Simulation summary

Compound; Case; Method; Remark; Theoretical bandgap of the undoped material [eV]
P-4m2 phase of Si₃Ge with thallium substituted for 1.04% of its silicon atoms (3.8×10²⁰ dopants per cm³); ordered alloy, periodic array of neutral dopants, site beside 2 Si and 2 Ge, at the undoped r2SCAN lattice, site symmetry mm2, no spin-orbit coupling; DFT-r2SCAN; not checked against measurements; 0.553